Bi3Ga2In4P3 [Pmm2] by PET-MAD-S 1.6 (machine-learned potential) => volume 29 Å³/atom
Zn-Cu compound Zn3Cu [P6_3/mmc] by r2SCAN meta-GGA => resistivity at 300 K 4 μΩ cm